First-principles data

silicon (100)-(2×1) surface in which every dimer carries one OH group and one hydrogen atom (OH always on the same side of the row), reaction Si-H* + Ru(tmm)(CO)3 → Si-Ru(CO)3(tmm·H)* (Ru(tmm)(CO)3 = tricarbonyl(trimethylenemethane)ruthenium), simulation cell cross-section 1.18 nm² / HSE06-D3(BJ)//r2SCAN+rVV10 (remark: not checked against measurements) / energy of the adsorbed products relative to the separated reactants: -0.90 eV
AlN(0001), with NH2 on three in four of the top Al atoms and NH3 on the rest, carrying the product of N-H* + MoCp2H2 → N-MoH2(C5H5)* + CpH, reaction MoH2(C5H5)* + H2 → MoH3* + CpH, simulation cell cross-section 1.00 nm² / optB88-vdW//r2SCAN+rVV10 (remark: not checked against measurements; a higher saddle may lie on the way; a spin crossing wasn't calculated; the polar slab has an unscreened field; the precursor's own reaction is doubtful) / activation energy Ea referenced to the adsorbed state: 1.33 eV / transition-state energy relative to the separated reactants: 1.22 eV
bare TiN(100), tricarbonyl(trimethylenemethane)ruthenium adsorbed on a full inhibitor layer of 1,3-diisopropylimidazol-2-ylidene (bound by IiPr → C9H15N2* + ½ H2; 1.7 per nm²), 1.78 nm² cell, gas at 10 Pa / transition-state theory on optB88-vdW//r2SCAN+rVV10 (remark: not checked against measurements; its electronic state is in doubt; with estimated vibrations) / base-10 logarithm of the equilibrium fractional coverage of the intact adsorbate at 250 °C, without reactions: -5.7
m-HfO2(-111) with surface hydroxyls present as bridging OH (2.3 nm⁻²) and terminal OH (2.3 nm⁻²), reaction O-H* + MoCl5 → O-MoCl4* + HCl (with that O pulled off the surface), simulation cell cross-section 1.31 nm² / optB88-vdW//r2SCAN+rVV10 (remark: not checked against measurements; other bonds change too) / energy of the adsorbed products relative to the separated reactants: -2.99 eV / overall reaction energy, separated reactants to separated products: -2.52 eV / E_des of the gaseous product: 0.46 eV
bare W(110) surface, dimethylbis(methylcyclopentadienyl)hafnium adsorbed on a full inhibitor layer of acetic acid (bound by AcOH → C2H3O2* + ½ H2; 7.4 per nm²), simulation cell cross-section 1.48 nm² / r2SCAN+rVV10 / closest H···H contact between the adsorbed molecule and the inhibitor layer: 2.20 Å / z-position of the precursor Hf relative to the top heavy atom of the undisturbed layer: 4.5 Å / net molecular charge in the adsorbed state (Bader partitioning): 0.01 e
(0001) face of 4H-SiC with a single OH on every outermost silicon, reaction O-H* + Hf(MeCp)2Me(OMe) → O-Hf(MeCp)2Me* + MeOH (Hf(MeCp)2Me(OMe) = methoxo(methyl)bis(methylcyclopentadienyl)hafnium), lateral cell area 0.98 nm², under 10 Pa of gas / transition-state theory on optB88-vdW//r2SCAN+rVV10 (remark: r2SCAN+rVV10 missed its lab check on sticking probabilities; on the hexagonally stacked one of this polytype's two terraces; with estimated vibrations) / log10 of the forward rate constant from the adsorbed state (s⁻¹) at 250 °C: -5.5
bare Ru(0001) surface, reaction Hf(NEtMe)4 → C12H31HfN4* + H* (by C-H scission; Hf(NEtMe)4 = tetrakis(ethylmethylamido)hafnium) at a full inhibitor layer of pyridine (bound by pyridine → pyridine*; 2.5 per nm²), lateral cell area 1.57 nm², under 10 Pa of gas / transition-state theory on rev-vdW-DF2//r2SCAN+rVV10 (remark: not checked against measurements; the inhibitors move aside, over an unknown barrier; with estimated vibrations) / kB T² d ln k/dT for the reaction from the adsorbed state at 250 °C: 0.93 eV / log10 of the forward rate constant from the adsorbed state (s⁻¹) at 250 °C: 0.8
distorted cubic TaN(100), bare, reaction Hf(NMe2)4 → Hf(NMe2)3* + NMe2* (Hf(NMe2)4 = tetrakis(dimethylamido)hafnium), simulation cell cross-section 1.54 nm² / rev-vdW-DF2//r2SCAN+rVV10 (remark: r2SCAN+rVV10 missed its lab check on barriers; a structure isn't fully relaxed; includes a rearrangement of the surface; its electronic state is in doubt; the ideal slab's distortion is peculiar to this cell) / activation energy Ea referenced to the adsorbed state: 0.91 eV